Calculated properties

vitreous TiSi2O6, one HCl molecule, at one cell's bottleneck, in a ring of 1 Ti, 7 Si and 8 O atoms, centred 1.76 Å from the nearest atom of the undisturbed glass, closest contact H to O 1.69 Å; transition-state theory on r²SCAN+rVV10 (remark: not checked against measurements; a learned potential made the glass; bonds of the glass change; may hold only below about 10^5 Pa; for the intact gas, which may also react with the glass; counted from a lower form of the glass; uncertain by an order of magnitude or more; a real film may be far more permeable); log10 of the permeability in mol/(m s Pa) (that cell's, dilute gas, 25 °C): -55.0
amorphous ternary oxide containing gallium and zinc in a mole ratio of 1 to 5, O atom (bonded to 1 Ga and 3 Zn; 3.21 Å from the defect) at an O vacancy holding one H (charge +1; as H on metal; the missing O was bonded to 1 Ga and 3 Zn; nearest metals Zn at 1.9 Å, Ga at 2.0 Å, Zn at 2.0 Å, Zn at 2.4 Å and Zn at 3.1 Å); HSE06 on r²SCAN geometries (remark: such values missed their lab check; a learned potential made the glass; the sign means little, as η is near 1); quadrupole coupling C_Q of ¹⁷O: 1.78 MHz
interstitial Rh in OH-containing a-SiO2 at one OH group per six Si, net charge +1, mean of the cells; r²SCAN+rVV10 on r²SCAN geometries (remark: not checked against measurements; the glass is a bond-switching model); barrier to migrate 10 Å from its lowest site: 0.89 eV
cyclo[CH2CH2CHCHCH] adsorbate on the Al-terminated (10-11) surface of Ni2Al3; rev-vdW-DF2; net Bader charge on the adsorbate: -1.95 e; work function change on adsorption (one adsorbate per 1.21 nm²): 0.10 eV; highest harmonic wavenumber of the adsorbate: 2959 cm-1
m-zirconium dioxide, pair made of Zr-site Ga and Zr-site Nb, charge +1, spin 1/2, about C1 symmetry, nucleus: Nb with 7 O at 1.93 to 2.31 Å, part of the defect, 4.1 Å from the atom with the most spin; HSE06 hybrid DFT (remark: transition-metal guests' couplings missed their lab check; a lower, rearranged state exists); isotropic ⁹³Nb hyperfine coupling a: 0.82 MHz; axial ⁹³Nb hyperfine coupling b (A∥ = a + 2b): 0.34 MHz
wurtzite aluminum nitride [P63mc, No. 186], pair made of Al-site Ge and a N self-interstitial, charge +1, Cs symmetry, local vibrational mode: the only one, mainly a stretch of N-N; r2SCAN meta-GGA; share of the mode's kinetic energy (on an N 1.35 Å from the defect's N): 0.51; share of the mode's kinetic energy (on the defect's N): 0.48; angle of the motion from the c axis (for the defect's N): 46 degrees
bixbyite indium(III) oxide [Ia-3, No. 206], pair made of In-site Al and In-site Mg, q = 0, S = 1/2, 6-fold and 6-fold coordinated In sites with mean O–In distances of 2.18 and 2.19 Å, approximate C1 symmetry; PBEsol on HSE06 geometries (remark: a lower, rearranged state exists); net spin on all the Al atoms: -0.01 electrons; net spin on all the In atoms: -0.01 electrons; net spin on all the Mg atoms: 0.00 electrons; net spin on all the O atoms: 1.02 electrons
one additional N atom incorporated in an amorphous Ru72B28 matrix, one cell, rate-limiting saddle of the minimum-barrier percolation path, B at 1.57 Å, Ru at 2.01, 2.01, 2.02, 2.04 and 2.49 Å, without ZPE correction; PBEsol on rescaled r²SCAN geometries (remark: not checked against measurements; an unconverged hop may be higher; for H in metallic glasses such barriers are mostly above the measured ones; a learned potential made the glass); activation energy of permeation (per atom, from N2 gas): 1.53 eV
amorphous Ga-Zn oxide (Ga:Zn = 1:2), O atom (bonded to 2 Ga and 1 Zn; 1.87 Å from the defect) at interstitial H (charge +1; as a hydroxyl; nearest metals Zn at 2.3 Å, Zn at 2.4 Å, Ga at 2.6 Å, Zn at 2.7 Å and Zn at 3.1 Å); HSE06 on r²SCAN geometries (remark: such values missed their lab check; a learned potential made the glass; includes a lasting rearrangement of the glass); quadrupole coupling C_Q of ¹⁷O: 4.65 MHz
GaAs (gallium(III) arsenide) [F-43m, No. 216], manganese on the gallium sublattice at the Ga core of an undissociated 60° perfect dislocation, Burgers vector 1/2⟨110⟩, line along ⟨110⟩, glide plane (111), core structure: glide set, with a 5/7 ring and a single period, one defect per 16.0 Å of line; r2SCAN meta-GGA; distance from Mn to its nearest atom (in the bulk, charge -1): 2.49 Å; Löwdin charge of Mn (in the bulk, charge -1): 1.06 e; Hirshfeld moment of Mn (in the bulk, charge -1): 4.35 μB
perovskite SrZrO3 with 2 Y substituting for Sr and 1 Sr vacancy per 8 formula units, lowest in energy of the configurations tested, no applied stress, space group Pm, referred to pseudocubic axes a ≤ b ≤ c; r²SCAN+rVV10 (remark: this method missed its lab check); soft-mode frequency along a: 85 cm-1; soft-mode frequency along b: 230 cm-1; soft-mode frequency along c: 231 cm-1; soft-mode share of the ionic permittivity along a: 0.18; soft-mode share of the ionic permittivity along b: 0.33; soft-mode share of the ionic permittivity along c: 0.14
clean Pd(111), reaction N2H4 → NHNH2* + H* (dissociative adsorption), 1.05 nm² surface cell; RPBE//r²SCAN+rVV10 (remark: r2SCAN+rVV10 missed its lab check on barriers; its electronic state is in doubt); activation barrier (from the adsorbed state): 1.01 eV; transition-state energy (relative to the separated reactants): 0.75 eV; reverse barrier: 0.97 eV
amorphous ternary oxide containing gallium and zinc in a mole ratio of 5 to 1, Ga atom (with a share of the trapped electrons; neighbours O at 1.89, 1.94 and 2.00 Å; nearest metal Ga at 2.41 Å; 2.54 Å from the defect) at interstitial H (charge -1; as a hydroxyl; nearest metals Zn at 2.5 Å, Ga at 2.5 Å, Ga at 2.6 Å, Ga at 2.6 Å and Ga at 2.8 Å); r2SCAN meta-GGA (remark: such values missed their lab check; a learned potential made the glass; metals trap two of the electrons); quadrupole coupling C_Q of ⁷¹Ga: -29.3 MHz; field-gradient asymmetry η: 0.41
clean Co(0001), reaction F* + SiF3* → SiF4 (ligand's removal by a reducing agent's fragment; following SiF4 → SiF3* + F*; the grafted Si is bonded to one Co of the surface), 0.84 nm² surface cell; transition-state theory on r²SCAN+rVV10 (remark: not checked against measurements); log10 of the rate constant of crossing the barrier in s⁻¹ (100 °C): 2.7; log10 of the rate constant of crossing the barrier in s⁻¹ (200 °C): 4.8; log10 of the rate constant of crossing the barrier in s⁻¹ (300 °C): 6.1; log10 of the rate constant of crossing the barrier in s⁻¹ (400 °C): 7.1
amorphous ternary oxide containing indium and zinc in a mole ratio of 1 to 1, O atom (neighbours Zn at 2.03 Å (which has 4 O), In at 2.10 Å (5 O), Zn at 2.10 Å (4 O), In at 2.20 Å (5 O)), defect-free, melt-quenched sample 7, broadened by 1 eV, energy scale aligned to the experimental peak of ZnO; r²SCAN with a full core hole (remark: such values missed their lab check; a learned potential made the glass); onset of the O K-edge absorption (where the cross-section reaches 0.25 Mb): 531.51 eV; centroid of the O K-edge absorption (over 528 to 548 eV): 538.55 eV; peak energy of the O K-edge absorption (1st of 4 peaks): 533.8 eV; peak energy of the O K-edge absorption (2nd of 4 peaks): 535.5 eV; peak energy of the O K-edge absorption (3rd of 4 peaks): 539.8 eV; peak energy of the O K-edge absorption (4th of 4 peaks): 545.3 eV
o-hafnia [Pca21, No. 29], pair made of Hf-site Al and O-site N, charge +1, spin 1/2, on the O site with 3 Hf at a mean 2.10 Å, about C1 symmetry, nucleus: Hf with 7 O at 2.09 to 2.29 Å, 3.12 Å from the atom with the most spin; HSE06 hybrid DFT (remark: the electron may be partly the host's own; the isotropic part lacks core polarization); principal ¹⁷⁷Hf hyperfine value (smallest in size): 21.4 MHz; principal ¹⁷⁷Hf hyperfine value (middle in size): 21.5 MHz; principal ¹⁷⁷Hf hyperfine value (largest in size): 27.8 MHz
amorphous form of GaF3, reaction Ga* + 3 F* + 2 H(Me2amd)(g) → Ga vacancy + GaF(Me2amd)2(g) + 2 HF(g) (Me2amd = N,N'-dimethylacetamidinate) at a top Ga atom (originally bonded to 5 F), 1.39 nm² surface cell; r²SCAN+rVV10 (remark: this method missed its lab check on which materials etch; one site of one small amorphous model); overall reaction energy per atom removed: 2.63 eV
O vacancy near the interface of an amorphous SiO2 layer on a MoS2 monolayer, 8.0 Å into the amorphous SiO2 from interface 1, total charge +1, reaction: Si-H-Si → Si-Si + H on a nearby anion; HSE06+D3(BJ) + transition-state theory with a kT/h prefactor (remark: one path at one site in one model; may include a change elsewhere in the stack; not checked against measurements); log10 of the zero-point-corrected forward rate per second (at 125 °C): -16.8; log10 of the zero-point-corrected forward rate per second (at 400 °C): -4.4
SiH3N(CH3)2* → N(CH3)2* + SiH3* on Si-terminated CoSi2(111) with 1.8 PF3 nm⁻² preadsorbed, surface cell area 1.12 nm²; rev-vdW-DF2 (remark: this method missed its lab check on clean surfaces' barriers; a lower path may have been missed); activation barrier from the adsorbed reactant: 0.38 eV
Al1 Sc1 [Pm-3m, No. 221], unsupported 0.68-nm-thick nanosheet with (111) faces, made, conduction along [10-1] at 300 K, 7 layers of atoms, each face ending in aluminum; PBEsol on rescaled r²SCAN geometries (remark: not checked against measurements); ballistic conductance per width (Fermi level shifted by -0.2 eV): 5.38 G₀/nm; ballistic conductance per width (Fermi level shifted by -0.1 eV): 3.84 G₀/nm; ballistic conductance per width (Fermi level shifted by +0.1 eV): 3.37 G₀/nm; ballistic conductance per width (Fermi level shifted by +0.2 eV): 2.59 G₀/nm
transition state of the gas-phase protolysis Ti(N(CH3)2)2Cl2 + HCOOH → Ti(N(CH3)2)2(HCOO)Cl + HCl, singlet reaction channel; ωB97X-D3(BJ); magnitude of the imaginary frequency: 117 cm-1; total Hirshfeld charge on the first reactant's atoms: 0.07 e
adsorbed SiH3SiH2 on the mixed Ru/Si-terminated (110) surface of CsCl-type RuSi with a precoverage of 14.4 F atoms per nm², surface cell area 0.97 nm²; optB88-vdW//rev-vdW-DF2 (remark: the same calculation in rev-vdW-DF2 missed its lab check on clean surfaces; the surface itself rearranges; the layer rearranges into a lower form than its reference; an adsorbed state may be short-lived; a bond is so stretched that an adsorbate may be little more than its pieces; the search may have missed a lower arrangement of the layer; may include a further rebuilding of the surface; the layer is metastable; the clean surface was searched harder than the layer); change in adsorption energy from the clean surface (positive if weaker): 2.52 eV
amorphous ternary oxide containing indium and gallium in a mole ratio of 2 to 1, O atom (neighbours Ga at 2.00 Å (which has 6 O), In at 2.09 Å (6 O), In at 2.14 Å (6 O), In at 2.24 Å (6 O)), pristine, quenched model 3; r²SCAN ΔSCF (remark: not checked against measurements; a learned potential made the glass); core-level O 1s binding-energy shift (relative to its element's mean in the defect-free film): -0.36 eV
polar orthorhombic (Pca21) Hf0.25Zr0.75O2 with Ti on 3.12% of the cation sites, all stresses relaxed to zero, one SQS model Zr24Hf7TiO64, homogeneous (not domain-wall) switching with polar and spacer layers swapped; r²SCAN+rVV10 (remark: not checked against measurements; another path to the same state is lower); switching barrier: 91.9 meV per formula unit